Task: estimate the r2SCAN+rVV10 result for Bi2Te3 in Pnma, No. 62.
Answer: effective mass of electrons 0.28 m_e
In the lab, Bi2Te3 (tetradymite, R-3m) shows an electron mass of 0.58 m_e (density-of-states).

Task: estimate the r2SCAN+rVV10 result for C14H8Cl2N4O2 in C2/m.
Answer: effective mass of electrons 2.80 m_e

Q: What does DFT-r2SCAN give for NaCr5Se8 in C2/m?
A: The effective mass of electrons is 1.60 m_e.

Task: estimate the r2SCAN+rVV10 result for Rb2CuMnS4 in Fddd, No. 70.
Answer: effective mass of electrons 1.10 m_e